DFT results

ordered In0.2Ga0.2Al0.6P in No. 44 / r2SCAN+D3(BJ)-ATM / ΔEf: -0.60 eV per atom
KAsF4 in No. 5 / r2SCAN+D3(BJ)-ATM / ΔEf: -2.57 eV per atom
Zr2In2N in R-3m / r2SCAN / ΔEf: -0.97 eV per atom
ordered Sn0.5Si0.5O2 in No. 13 / PBEsol / ΔEf: -2.24 eV per atom
Ta2W2Ru in C2/m / PBEsol / ΔEf: -0.06 eV per atom
nickel aluminum oxide (NiAlO3) in No. 148 / PBEsol / ΔEf: -1.86 eV per atom
Cs2H2SSe in No. 6 / optB88-vdW (remark: doubtful: it relaxed to a cell whose proportions differ from the given one's by over 8%) / ΔEf: -0.99 eV per atom
indium gallium silicide (InGa2Si) in No. 47 / r2SCAN+SOC (remark: doubtful: it includes the strain energy of another functional's geometry) / ΔEf: 0.24 eV per atom
Cu4AgAl5 in P4/mmm / PBEsol / ΔEf: -0.14 eV per atom
WMoGeSi3 in Amm2 / r2SCAN / ΔEf: -0.27 eV per atom
Ta2IrPtCu2Al2 in No. 115 / r2SCAN / ΔEf: -0.49 eV per atom
InB3As4 in No. 8 / LDA (remark: doubtful: it includes the strain energy of another functional's geometry) / ΔEf: 0.19 eV per atom
Ti4Al intermetallic in No. 87 / PBEsol / ΔEf: -0.18 eV per atom
Pt2Pd3 intermetallic in No. 139 / LAK (remark: doubtful: it includes the strain energy of another functional's geometry) / ΔEf: 0.01 eV per atom
calcium sulfide (Ca6S5) in No. 12 / N12 / ΔEf: -1.78 eV per atom
ordered ZnS0.5Se0.25Te0.25 in No. 121 / vdW-DF3-opt2 / ΔEf: -0.68 eV per atom
Na6AsPS8 in No. 6 / PET-MAD-S 1.6 (machine-learned potential) / ΔEf: -0.96 eV per atom
Ag5Cu intermetallic in No. 123 / PBEsol / ΔEf: 0.04 eV per atom
Zr3FeRh2 intermetallic in No. 123 / optB88-vdW (remark: doubtful: it includes the strain energy of another functional's geometry) / ΔEf: -0.62 eV per atom
RbNaIn2Si2 in P4mm / r2SCAN / ΔEf: -0.01 eV per atom
CdGa2Se3Te in No. 1 / PBEsol / ΔEf: -0.52 eV per atom
CaYPt4Zn2 intermetallic in No. 187 / r2SCAN+SOC / ΔEf: -0.85 eV per atom
barium mercury bismuth antimonide (Ba2HgBiSb) in No. 11 / HSE06 / ΔEf: -0.90 eV per atom
ZnSiN2 in No. 166 / PBEsol+D3(BJ) (remark: doubtful: it includes the strain energy of another functional's geometry) / ΔEf: -0.59 eV per atom
BaTiMnP2O in Pmmm / BEEF-vdW (remark: doubtful: it includes the strain energy of another functional's geometry) / ΔEf: -1.35 eV per atom
rock-salt GaSb / LDA / ΔEf: 0.01 eV per atom; vs measured: GaSb (F-43m): formation enthalpy -41.8 kJ/mol (298 K)
ordered Hf0.5Ti0.5Se1.25S0.75 in No. 1 / TPSS (remark: doubtful: it includes the strain energy of another functional's geometry) / ΔEf: -1.34 eV per atom
Mg2SnS3O in No. 8 / HSE06 / ΔEf: -1.17 eV per atom
Y2Ga2AlN5 in R3m / PBEsol / ΔEf: -0.93 eV per atom
FeCo3Pt2 in P2/m / PBEsol / ΔEf: -0.04 eV per atom
scandium calcium bismuth oxide (ScCa2BiO6) in No. 146 / PBEsol / ΔEf: -2.52 eV per atom
Ba2PdCu intermetallic in No. 38 / LDA / ΔEf: -0.25 eV per atom